[r²SCAN + Boltzmann transport with electron-phonon scattering] A15 Ta3Sn (remark: this method missed its lab check; the mean free path is too short for Boltzmann transport to be reliable): phonon-limited electrical resistivity at 295 K = 198 micro-ohm cm, phonon-limited electron mean free path at 295 K, calculated as ρλ divided by the phonon-limited resistivity = 0.543 nm
[r²SCAN + Boltzmann transport with electron-phonon scattering] L12 NbZn3 (remark: this method missed its lab check): phonon-limited electrical resistivity at 295 K = 11.5 micro-ohm cm, phonon-limited electron mean free path at 295 K, calculated as ρλ divided by the phonon-limited resistivity = 13.0 nm
[PBEsol + Boltzmann transport with electron-phonon scattering] Li2IrIn (space group F-43m, No. 216) (remark: the same calculation in r2SCAN missed its lab check): phonon-limited electrical resistivity at 295 K = 7.39 micro-ohm cm, phonon-limited electron mean free path at 295 K, calculated as ρλ divided by the phonon-limited resistivity = 15.3 nm
[PBEsol + Boltzmann transport with electron-phonon scattering] ScCu2 (space group I4/mmm, No. 139) (remark: the same calculation in r2SCAN missed its lab check): electrical resistivity due to phonon scattering at 295 K, current along a = 11.2 micro-ohm cm, phonon-limited electrical resistivity along c at 295 K = 13.6 micro-ohm cm, 295 K lattice-scattering resistivity ρph (harmonic mean over the three principal axes) = 11.9 micro-ohm cm, phonon-limited electron mean free path at 295 K, calculated as ρλ divided by the phonon-limited resistivity = 11.3 nm